| Formula | Space group | System | Theory | Result |
|---|---|---|---|---|
| SRO (SrRuO3) | C2221 | K_Sr (10-fold site), site fraction 1/8 | r2SCAN | electronic DOS in a window of about ±0.4 eV centered on the Fermi energy 0.566 states/eV per atom |
| ScCoTiSi2 | C2/m | Fe_Co, site fraction 1/6 | PBEsol | electronic DOS in a window of about ±0.4 eV centered on the Fermi energy 0.649 states/eV per atom |
| CoInSn | P4/mbm | - | HSE06 | theoretical energy gap 0.00 eV |
| Mg2Pt4Pd2B | I4/mmm | - | HSE06 | electronic DOS in a window of about ±0.2 eV centered on the Fermi energy 0.248 states/eV per atom |
| ScSe2 | C2/m | (001) face, 10.4 Å slab | LDA | CBM depth below vacuum 4.59 eV |
| Hf2Se3 | P21/m | (010) face, 7.3 Å slab | PET-MAD-S 1.6 (machine-learned potential) | γ_surf 0.87 J/m^2 |
| La2CoPdC | P4/mmm | Zn_Pd, site fraction 1/6 | r2SCAN | unit-cell edge length a 5.325 Å; length of lattice vector c 3.603 Å; average bond length at the dopant site (22 nearest neighbors) 3.706 Å; change in average atomic volume 0.439 % |
| PtNi3Cu2Al4 | P3m1 | (11-20) face, 6.0 Å slab | HSE06 | electron work function 4.58 eV |